First-principles data

## Hf3ZrS12, sheet
vdW-DF2 results
conduction band minimum below the vacuum level: 5.1 eV

## RuRhCoAl3 (Amm2), (010) surface, 10.3 Å film
PBE results
remark: doubtful: it includes the strain energy of another functional's geometry
γ_surf: 2.3 J/m2